- gamma-Nb4N3 (space group I4/mmm): r2SCAN thermal expansion coefficient along the a axis at room temperature 6.0 ppm/°C, αb (300 K) 6.0 ppm/°C, coefficient of thermal expansion (CTE) in the c direction at room temperature 8.9 ppm/°C
- Mn₃(BO₃)₂ (manganese orthoborate) (space group #58): r²SCAN+U thermal expansion coefficient along the a axis at room temperature 8.3 ppm/°C, αb (300 K) 13.1 ppm/°C, coefficient of thermal expansion (CTE) in the c direction at room temperature 5.4 ppm/°C